First-principles data

According to GW (G0W0 from r2SCAN), ErLi₃Nd₂S₄Se₂ in P3̄m1 (start: r²SCAN) (remark: 4f levels left out) has a computed band-gap energy of 3.0 eV.
According to r2SCAN meta-GGA, Ni3Be2Sb2 in R-3m has a computed band-gap energy of 0.0 eV.
At the HSE06 hybrid DFT level, the potassium lead antimonide KPbSb in P6₃/mmc shows a computed band-gap energy of 0.3 eV.
According to HSE06 hybrid DFT, AgBrO₂Ra in Cmcm has a computed band-gap energy of 2.6 eV.
According to r2SCAN+rVV10, the nickel manganese sulfide NiMnS₂ in R3m has a computed band-gap energy of 0.0 eV.
At the HSE06 hybrid DFT level, Ba₂OS in R3̄m shows a computed band-gap energy of 3.1 eV.
At the r2SCAN meta-GGA level, LiZrIrPb intermetallic in F4̄3m shows a computed band-gap energy of 1.6 eV.
According to an optimally tuned hybrid with spin-orbit coupling, F₂I₂Sn in R3 has a computed band-gap energy of 2.6 eV.
At the r2SCAN meta-GGA level, NbO₆RbTe in Imma shows a computed band-gap energy of 3.1 eV.
According to HSE06 hybrid DFT, the cesium nickel tungsten bromide CsNiWBr₆ in F4̄3m has a computed band-gap energy of 0.6 eV.
At the HSE06 hybrid DFT level, cubic CABB shows a computed band-gap energy of 2.1 eV. Experimentally, it has a band gap of 1.95 eV (double perovskite).
According to HSE06 hybrid DFT, F₈MnSb in C2 has a computed band-gap energy of 5.0 eV.